r2SCAN+rVV10 with HSE06 band edges predicts that an orthorhombic Zr3AlN(001) contact to hexagonal CaP(10-10) (remark: this method failed a lab check: a barrier's change between two metals on one substrate) has a Schottky barrier Φn of 0.16 eV and a Schottky barrier Φp of 0.87 eV. r2SCAN+rVV10 with HSE06 band edges gives a hexagonal WN(10-10) contact to 4H SiC(10-10) (remark: this method failed a lab check: a barrier's change between two metals on one substrate) a Schottky barrier Φn of 1.78 eV and a Schottky barrier Φp of 1.36 eV. r2SCAN+rVV10 with HSE06 band edges gives a cubic Mo3Si(111) contact to hexagonal InGaO3(0001) (remark: this method failed a lab check: a barrier's change between two metals on one substrate) a Schottky barrier Φn of 0.20 eV and a Schottky barrier Φp of 3.09 eV. r2SCAN with HSE06 band edges predicts that Nb6C5 on AlGaN2(10-10) (remark: this method failed its lab check) has a Schottky barrier Φn of 1.58 eV and a Schottky barrier Φp of 2.60 eV. r2SCAN with HSE06 band edges predicts that a Sc3CoC4 contact to β-Ga2O3(001) (remark: this method failed its lab check) has a Schottky barrier Φn of 0.01 eV and a Schottky barrier Φp of 4.17 eV. r2SCAN+rVV10 with HSE06 band edges predicts that a hexagonal NbN(10-10) contact to cubic RuS2(100) (remark: this method failed a lab check: a barrier's change between two metals on one substrate) has a Schottky barrier Φn of 0.52 eV and a Schottky barrier Φp of 1.23 eV. r2SCAN+rVV10 with HSE06 band edges gives a cubic Ir(111) contact to hexagonal GaS(0001) (remark: this method failed a lab check: a barrier's change between two metals on one substrate) a Schottky barrier Φn of 0.69 eV and a Schottky barrier Φp of 1.59 eV. r2SCAN with HSE06 band edges gives a Hf contact to diamond(111) (remark: this method failed its lab check) a Schottky barrier Φn of 3.98 eV and a Schottky barrier Φp of 1.32 eV. r2SCAN with HSE06 band edges predicts that a ZrPd3 contact to AlN(0001) (remark: this method failed its lab check) has a Schottky barrier Φn of 2.72 eV and a Schottky barrier Φp of 2.89 eV. r2SCAN+rVV10 with HSE06 band edges predicts that Ru(0001) on MgO(001) (rock salt structure) has a Schottky barrier Φn of 3.75 eV. r2SCAN+rVV10 with HSE06 band edges gives Fm-3m ScSe(100) on Pnma Sr2Ge(100) (remark: this method failed a lab check: a barrier's change between two metals on one substrate) a Schottky barrier Φn of 0.62 eV and a Schottky barrier Φp of 0.16 eV. r2SCAN with HSE06 band edges gives a ScGe contact to GaAs(100) (remark: this method failed its lab check) a Schottky barrier Φn of 0.59 eV and a Schottky barrier Φp of 0.64 eV.